Formula & Symmetry & Case & Method & Remark & Isotropic hyperfine coupling constant a$_{iso}$ for ¹¹⁵In [MHz] & ¹¹⁵In dipolar hyperfine coupling T (A∥ = A$_{iso}$ + 2T) [MHz] \\
\hline
bixbyite In$_{2}$O$_{3}$ & - & C$_{O}$ center, charge +3, spin 1/2, about C1 symmetry, nucleus: In with 5 O at 2.11 to 2.18 Å, 3.32 Å from the atom with the most spin & r2SCAN on HSE06 geometries & this charge is never the stable one; the isotropic part lacks core polarization & 894 & 32.3 \\
InGaZnO4 & P2/m & N on O's site next to a vacancy of In, Ga and Zn ordered in rows, charge +1, spin 1/2, on the In site with 6 O at a mean 2.19 Å and the O site with 1 Ga and 3 In at a mean 2.15 Å, about C1 symmetry, nucleus: In with 6 O at 2.08 to 2.44 Å, 3.32 Å from the atom with the most spin & r2SCAN on HSE06 geometries & the isotropic part lacks core polarization & 123 & 6.31 \\
hexagonal GaN & - & In$_{Ga}$-V$_{N}$ associate, charge 0, spin 1/2, about Cs symmetry, nucleus: In with 3 N at 2.15 to 2.20 Å, part of the defect, 2.86 Å from the atom with the most spin & PBEsol on HSE06 geometries & the isotropic part lacks core polarization & 285 & 33.9 \\
zinc-blende InP & F-43m & C on P's site next to C on P's site, charge +1, spin 1/2, about Cs symmetry, nucleus: In with 3 P at 2.55 to 2.60 Å, with the most spin, mean of 2 alike & HSE06 hybrid DFT & this charge is never the stable one; the isotropic part lacks core polarization & 985 & 51.2 \\